crystal	case	functional	remark	total ionization cross section at an incident electron energy of 50 eV [Å²]	total ionization cross section at an incident electron energy of 70 eV [Å²]	total ionization cross section at an incident electron energy of 100 eV [Å²]	total ionization cross section at an incident electron energy of 200 eV [Å²]	total ionization cross section at an incident electron energy of 500 eV [Å²]	total ionization cross section at an incident electron energy of 1000 eV [Å²]
gaseous Ca(O2CH)	name: (formato)calcium	binary-encounter-Bethe (BEB) theory on G0W0 levels//ωB97X-D3(BJ)	not checked against measurements	8.90	9.04	8.62	6.79	4.02	2.45
gaseous HfCp2Me	name: bis(cyclopentadienyl)(methyl)hafnium	binary-encounter-Bethe (BEB) theory on G0W0 levels//ωB97X-D3(BJ)	not checked against measurements	32.7	33.8	32.3	25.1	14.5	8.72
gaseous W(NtBu)2	name: bis(tert-butylimido)tungsten	binary-encounter-Bethe (BEB) theory on G0W0 levels//ωB97X-D3(BJ)	not checked against measurements; spin-contaminated	33.1	34.6	33.3	26.1	15.2	9.16
gaseous In(allyl)3	name: tris(allyl)indium	binary-encounter-Bethe (BEB) theory on G0W0 levels//ωB97X-D3(BJ)	not checked against measurements	28.6	29.9	28.8	22.7	13.3	8.10
gaseous TaCl3(NH2)	name: amidotrichlorotantalum	binary-encounter-Bethe (BEB) theory on G0W0 levels//ωB97X-D3(BJ)	not checked against measurements	17.4	18.1	17.3	13.5	7.76	4.67
gaseous Mo(CO)4(NH3)	name: amminetetracarbonylmolybdenum	binary-encounter-Bethe (BEB) theory on G0W0 levels//ωB97X-D3(BJ)	not checked against measurements	20.9	22.5	22.4	18.5	11.2	6.90
gaseous TaMe2	name: dimethyltantalum	binary-encounter-Bethe (BEB) theory on G0W0 levels//ωB97X-D3(BJ)	not checked against measurements	13.9	13.9	13.0	9.87	5.61	3.36
gaseous In(NMe2)2	name: bis(dimethylamido)indium	binary-encounter-Bethe (BEB) theory on G0W0 levels//ωB97X-D3(BJ)	not checked against measurements	21.6	22.8	22.1	17.6	10.5	6.38
gaseous Sn(OEt)	name: ethoxotin	binary-encounter-Bethe (BEB) theory on G0W0 levels//ωB97X-D3(BJ)	not checked against measurements	12.1	12.4	11.8	9.13	5.26	3.17
gaseous CH2Ph	name: benzyl radical	binary-encounter-Bethe (BEB) theory on G0W0 levels//ωB97X-D3(BJ)	not checked against measurements	16.2	17.0	16.4	12.8	7.46	4.51
gaseous HfMe2	name: dimethylhafnium	binary-encounter-Bethe (BEB) theory on G0W0 levels//ωB97X-D3(BJ)	not checked against measurements; the spin-orbit correction may lower a closed shell slightly too much	13.2	13.3	12.4	9.34	5.30	3.17
gaseous SiMe3	name: trimethylsilyl radical	binary-encounter-Bethe (BEB) theory on G0W0 levels//ωB97X-D3(BJ)	not checked against measurements	13.2	13.6	12.9	9.85	5.60	3.35
gaseous GaMe(NH3)	name: ammine(methyl)gallium	binary-encounter-Bethe (BEB) theory on G0W0 levels//ωB97X-D3(BJ)	not checked against measurements	10.6	11.0	10.5	8.35	5.06	3.16
gaseous TePh2	name: diphenyltellurium	binary-encounter-Bethe (BEB) theory on G0W0 levels//ωB97X-D3(BJ)	not checked against measurements	32.9	34.0	32.4	25.0	14.3	8.63
gaseous Re(NH2)	name: amidorhenium	binary-encounter-Bethe (BEB) theory on G0W0 levels//ωB97X-D3(BJ)	not checked against measurements	10.3	10.3	9.75	7.53	4.36	2.63
gaseous Ru(iPrCp)2	name: bis(isopropylcyclopentadienyl)ruthenium	binary-encounter-Bethe (BEB) theory on G0W0 levels//ωB97X-D3(BJ)	not checked against measurements	48.1	50.2	48.3	37.9	22.1	13.3
gaseous Hf(iPr)(NMe2)3	name: tris(dimethylamido)(isopropyl)hafnium	binary-encounter-Bethe (BEB) theory on Hartree-Fock orbitals with an ωB97M-V threshold	not checked against measurements	33.5	35.7	34.8	27.7	16.3	9.86
gaseous Mo(iPrCp)2H	name: hydridobis(isopropylcyclopentadienyl)molybdenum	binary-encounter-Bethe (BEB) theory on G0W0 levels//ωB97X-D3(BJ)	not checked against measurements	48.6	50.5	48.4	37.7	21.8	13.2
gaseous MgS	name: magnesium monosulfide	binary-encounter-Bethe (BEB) theory on G0W0 levels//ωB97X-D3(BJ)	not checked against measurements	10.2	9.53	8.37	5.76	3.04	1.76
gaseous HfCl(NMe2)	name: chloro(dimethylamido)hafnium	binary-encounter-Bethe (BEB) theory on G0W0 levels//ωB97X-D3(BJ)	not checked against measurements; the spin-orbit correction may lower a closed shell slightly too much	17.3	17.7	16.8	13.0	7.45	4.48
gaseous B(NMe3)	name: (trimethylamine)boron	binary-encounter-Bethe (BEB) theory on G0W0 levels//ωB97X-D3(BJ)	not checked against measurements	14.0	14.5	13.8	10.7	6.16	3.71
gaseous Mo(MeCp)	name: (methylcyclopentadienyl)molybdenum	binary-encounter-Bethe (BEB) theory on G0W0 levels//ωB97X-D3(BJ)	not checked against measurements	22.5	23.1	22.0	17.1	9.86	5.94
gaseous Co(NH2)(chd)	name: amido(1,3-cyclohexadiene)cobalt	binary-encounter-Bethe (BEB) theory on G0W0 levels//ωB97X-D3(BJ)	not checked against measurements; a ground state's spin is unsure	20.9	22.4	22.2	18.4	11.3	7.02
gaseous Ir(OMe)	name: methoxoiridium	binary-encounter-Bethe (BEB) theory on G0W0 levels//ωB97X-D3(BJ)	not checked against measurements	12.2	12.7	12.3	9.89	5.88	3.59